First-principles data

Formula & Symmetry & Functional & Density [g/cm³] & Energy above competing phases [meV/atom] \\
\hline
CuBS$_{2}$ & I$\bar{4}$2d, No. 122 & r2SCAN+rVV10 & 4.13 & -30 \\